Computed values

Compound, Symmetry, Case, Theory, Remark, Result
AlIn2Sc3, #123, "Cd at the In position, 1 in every 8 substituted", r²SCAN, -, average DOS within approximately ±0.4 eV of the Fermi level 0.747 states/eV per atom
Sn4Ir4Zr3Hf, #6, -, MS-PBEl, -, average DOS within approximately ±0.4 eV of the Fermi level 0.482 states/eV per atom
Co4InSe8, I-4m2, "S substituting for Se (3-fold site), 1 in 16", r2SCAN-L, -, average DOS within approximately ±0.4 eV of the Fermi level 0.661 states/eV per atom
Sn3PdSr, #107, -, r2SCAN+SOC, -, average DOS within approximately ±0.4 eV of the Fermi level 0.307 states/eV per atom
BiSbAs2, #160, "Sn at the Sb position, 1 in every 7 substituted", HISS, -, average DOS within approximately ±0.4 eV of the Fermi level 0.122 states/eV per atom
Ga9Ir2Y3, #12, "In at the Ga position (8-fold site), 1 in every 18 substituted", HSE, -, average DOS within approximately ±0.4 eV of the Fermi level 0.212 states/eV per atom
HfZr2TiN4, P3m1, "neutral Hf-on-Ti antisite, 32-atom cell", HSE, -, average DOS within approximately ±0.4 eV of the Fermi level 0.217 states/eV per atom
InAu2Ca, #225, "Hg at the Au position, 1 in every 16 substituted", DFT-LDA, -, average DOS within approximately ±0.4 eV of the Fermi level 0.367 states/eV per atom
Al3SrSi, #107, "neutral Al vacancy (4-fold site), 45-atom simulation cell", r2SCAN+SOC, -, average DOS within approximately ±0.4 eV of the Fermi level 0.328 states/eV per atom
Cr8N, #136, "neutral N-on-Cr antisite (8-fold site), 36-atom simulation cell", DFT-LDA, "doubtful: the cells may be in different spin or electronic states, so their differences needn't come from the stated change", average DOS within approximately ±0.4 eV of the Fermi level 0.979 states/eV per atom
AlTa3C2 MAX phase, -, -, TM, -, average DOS within approximately ±0.4 eV of the Fermi level 0.186 states/eV per atom
Ta5TiC3, #146, "Mo at the Ta position (site 2 of 3), 1 in every 20 substituted", WC, -, average DOS within approximately ±0.4 eV of the Fermi level 0.473 states/eV per atom
CuAg5Mg2, #55, "neutral interstitial Mg, 32-atom simulation cell", HSE, -, average DOS within approximately ±0.4 eV of the Fermi level 0.231 states/eV per atom
Pb3Pd2NiLu3, #174, -, GGA-PBEsol, -, average DOS within approximately ±0.4 eV of the Fermi level 0.412 states/eV per atom; energy relative to the composition-weighted average of LuNiPb and LuPdPb in their P-62m forms 15.09 meV/atom
Ir2Si, Pnma, "Zn substituting for Si, 1 in 8", HSE, -, average DOS within approximately ±0.4 eV of the Fermi level 0.292 states/eV per atom
TiAl3-type Pd3Ta, -, "As at the Ta position, 1 in every 9 substituted", HSE, -, average DOS within approximately ±0.4 eV of the Fermi level 0.286 states/eV per atom
Ag5Au4Pd, #123, -, r2SCAN+SOC, -, average DOS within approximately ±0.4 eV of the Fermi level 0.309 states/eV per atom
LaCoO3, Pnma, -, optB86b-vdW, "doubtful: the average over energy may be far from the value at the Fermi level itself, and can even change the other way", average DOS within approximately ±0.4 eV of the Fermi level 0.598 states/eV per atom
W2NbC3, #187, "B at the C position (next to 6 W), 1 in every 12 substituted", N12, -, average DOS within approximately ±0.4 eV of the Fermi level 0.456 states/eV per atom
SnSi4C, #44, "neutral Si vacancy (site 2 of 4), 30-atom simulation cell", r²SCAN, -, average DOS within approximately ±0.4 eV of the Fermi level 0.067 states/eV per atom
Pd3VTe8, #12, -, r²SCAN, not the ground state, average DOS within approximately ±0.4 eV of the Fermi level 0.517 states/eV per atom; spin polarisation of the electronic states near the Fermi level 22.55 %; max. atomic spin moment m_s 2.088 μ_B
TiWC2, #25, "Zr at the Ti position, 1 in every 8 substituted", OFR2, -, average DOS within approximately ±0.4 eV of the Fermi level 0.716 states/eV per atom
Al2ZnCu4Ti, #123, -, r2SCAN+SOC, -, average DOS within approximately ±0.4 eV of the Fermi level 0.378 states/eV per atom
Ta2Mo, P-3m1, "neutral Ta-on-Mo antisite, 36-atom cell", HSE, -, average DOS within approximately ±0.4 eV of the Fermi level 0.816 states/eV per atom